According to HSE, BaCa2MgO8Si2 (P-3) has a calculated band gap of 6.93 eV.